Computed values

When Zr3PbC2 MAX phase (spin-restricted) is calculated with DFT (r2SCAN), the formation energy per atom is -0.90 eV/atom.
We ran r2SCAN+U on triclinic PbWO3 (space group P1, #1) and found that its site magnetic moment (max.) is 0.89 μ_B, its spontaneous magnetization is 0.23 T, its Fermi-level spin polarization magnitude is 66 % and its E(lowest non-FM order) − E(FM) is 9 meV per magnetic atom.
We ran r2SCAN+rVV10 on orthorhombic Pd2Ir2S5 (space group Pna21, #33) and found that its average volume per atom is 17.0 Å³ per atom.
When triclinic ZnBe3P2N6 (space group P1, #1) is calculated with DFT (r2SCAN), the E_coh per atom is 4.99 eV/atom.
We ran DFT (r2SCAN) on tetragonal Sc3In2N5 (space group P4/nmm, #129) and found that its net spin moment is 0.00 μB per atom.
We ran G0W0@r2SCAN (with r2SCAN's spin-orbit coupling added) on monoclinic KSbTe2 (space group C2/c, #15) and found that its calculated direct QP gap (G₀W₀+SOC) is 1.57 eV and its calculated offset of the smallest direct gap above the band gap in G0W0 with SOC is 0.07 eV.
When trigonal Fe3Co2Ni (space group P-3m1, #164) is calculated with r2SCAN+rVV10, the average volume per atom is 11.3 Å³ per atom.
We ran DFT (r2SCAN) on tetragonal strontium metaniobate (space group P4/mmm, #123) and found that its formation energy per atom is -3.09 eV/atom.